Calculated properties

[PET-OMAD-S (machine-learned potential)] HgSiN2 [R3m, #160]: lowest Γ-point phonon frequency excluding acoustic modes (imaginary reported as negative) = 54.15 cm^-1
[GFN1-xTB (tight binding)] PbSe, nanosheet, +4.8% biaxial strain in its plane: lowest Γ-point phonon frequency excluding acoustic modes (imaginary reported as negative) = -87.31 cm^-1
[PBEsol] rock salt ScN [Fm-3m, #225], +3.38% shear strain between [110] and [001]: lowest Γ-point phonon frequency excluding acoustic modes (imaginary reported as negative) = 294.7 cm^-1
[RPBE] CsCl-type RuSi [Pm-3m, #221], -4.5% uniaxial strain along [001], other dimensions held: lowest Γ-point phonon frequency excluding acoustic modes (imaginary reported as negative) = 255.4 cm^-1
[MACE-MPA-0+D3(BJ) (machine-learned potential)] gamma-GaSe, +1.5% biaxial strain in the (0001) plane, other dimensions held: lowest Γ-point phonon frequency excluding acoustic modes (imaginary reported as negative) = 57.16 cm^-1
[PET-OMat-S (machine-learned potential)] TiCuAl [P3m1, #156]: lowest Γ-point phonon frequency excluding acoustic modes (imaginary reported as negative) = 92.65 cm^-1
[Tersoff (force field)] ordered Ge0.9Si0.1 [I-4m2, #119], +2.4% shear strain between [001] and [100]: lowest Γ-point phonon frequency excluding acoustic modes (imaginary reported as negative) = 81.25 cm^-1
[PET-OMat-S (machine-learned potential)] Fe4Se3F5 [Cmcm, #63] (remark: not the ground state; doubtful: it relaxed to a cell whose proportions differ from the given one's by over 8%): lowest Γ-point phonon frequency excluding acoustic modes (imaginary reported as negative) = -95.13 cm^-1
[PET-OMAD-S+D3(BJ) (machine-learned potential)] ordered AlSe0.25S0.75 [P3m1, #156]: lowest Γ-point phonon frequency excluding acoustic modes (imaginary reported as negative) = -46.45 cm^-1
[PBE] Cd7Si [P4/mmm, #123]: lowest Γ-point phonon frequency excluding acoustic modes (imaginary reported as negative) = 40.22 cm^-1
[PBEsol] ordered In0.5Al0.5N [R-3m, #166], -0.5% biaxial strain in the (0001) plane: lowest Γ-point phonon frequency excluding acoustic modes (imaginary reported as negative) = 186.4 cm^-1, average ε_∞ = 7.293
[MACE-MPA-0 (machine-learned potential)] Y2PdO4 [I4/mmm, #139]: lowest Γ-point phonon frequency excluding acoustic modes (imaginary reported as negative) = -119.2 cm^-1
[PET-OMAD-S (machine-learned potential)] Ta4WTiC6 [P3m1, #156]: lowest Γ-point phonon frequency excluding acoustic modes (imaginary reported as negative) = 60.52 cm^-1
[LDA] ordered Si0.5Ge0.25Sn0.25 [P-4m2, #115], -2% uniaxial strain along [001]: lowest Γ-point phonon frequency excluding acoustic modes (imaginary reported as negative) = 67.00 cm^-1
[MACE-MPA-0 (machine-learned potential)] Pb2SnGe [P-4m2]: lowest Γ-point phonon frequency excluding acoustic modes (imaginary reported as negative) = 23.24 cm^-1
[PBEsol] ordered PbCl0.4Br1.6 [P4/n, #85]: lowest Γ-point phonon frequency excluding acoustic modes (imaginary reported as negative) = 18.09 cm^-1, average ε_∞ = 6.266, mean long-wavelength refractive index = 2.503
[SevenNet-l3i5 (machine-learned potential)] PtCoNi6 [R-3m, #166]: lowest Γ-point phonon frequency excluding acoustic modes (imaginary reported as negative) = 63.40 cm^-1
[PBEsol] Na2MoO4 [Fd-3m, #227], +1% uniaxial strain along [001], other dimensions held: lowest Γ-point phonon frequency excluding acoustic modes (imaginary reported as negative) = 108.6 cm^-1, average ε_∞ = 2.927, mean long-wavelength refractive index = 1.711, refractive index difference n_e − n_o = 0.004 [experimental value: unstrained Na2MoO4 (Fd-3m): refractive index = 1.714]
[PET-OMAD-S (machine-learned potential)] TaNbCSi [R3m]: lowest Γ-point phonon frequency excluding acoustic modes (imaginary reported as negative) = 129.8 cm^-1
[SevenNet-0 (machine-learned potential)] Ba4HfSnO8 [C2/m, #12]: lowest Γ-point phonon frequency excluding acoustic modes (imaginary reported as negative) = 70.26 cm^-1
[PET-OMat-S+D3(BJ) (machine-learned potential)] ordered Cd0.25Hg0.75I2 [P-42m, #111]: lowest Γ-point phonon frequency excluding acoustic modes (imaginary reported as negative) = 15.94 cm^-1
[rev-vdW-DF2] TiZrC2 [P4/mmm]: lowest Γ-point phonon frequency excluding acoustic modes (imaginary reported as negative) = 240.2 cm^-1
[PBE] BaAl4 [I4/mmm, #139], +3% biaxial strain in the (001) plane: lowest Γ-point phonon frequency excluding acoustic modes (imaginary reported as negative) = 71.46 cm^-1
[PBE] LuCrO3 [R-3c, #167]: lowest Γ-point phonon frequency excluding acoustic modes (imaginary reported as negative) = -127.9 cm^-1
[PBE] KScTi2O6 [I-42m, #121]: lowest Γ-point phonon frequency excluding acoustic modes (imaginary reported as negative) = -198.7 cm^-1
[MACE-MPA-0 (machine-learned potential)] GeSSe, nanosheet, -1% biaxial strain in its plane: lowest Γ-point phonon frequency excluding acoustic modes (imaginary reported as negative) = 126.4 cm^-1
[EAM (force field)] Co2Ag [P-3m1, #164]: lowest Γ-point phonon frequency excluding acoustic modes (imaginary reported as negative) = 81.68 cm^-1
[PET-OMat-S (machine-learned potential)] CoPtCu [P3m1]: lowest Γ-point phonon frequency excluding acoustic modes (imaginary reported as negative) = 88.43 cm^-1
[PBEsol] MgZnO2 [R-3m], -2.4% biaxial strain in the (0001) plane: lowest Γ-point phonon frequency excluding acoustic modes (imaginary reported as negative) = 172.7 cm^-1, average ε_∞ = 3.957, mean long-wavelength refractive index = 1.989, refractive index difference n_e − n_o = 0.007
[PBEsol] PtNiAl2 [P4/mmm], +1.12% shear strain between [010] and [001]: lowest Γ-point phonon frequency excluding acoustic modes (imaginary reported as negative) = 110.3 cm^-1
[PET-MAD-S 1.6 (machine-learned potential)] NbMoCSi [R3m]: lowest Γ-point phonon frequency excluding acoustic modes (imaginary reported as negative) = 184.2 cm^-1
[SevenNet-0 (machine-learned potential)] InGaAl4N6 [P3m1, #156]: lowest Γ-point phonon frequency excluding acoustic modes (imaginary reported as negative) = 72.06 cm^-1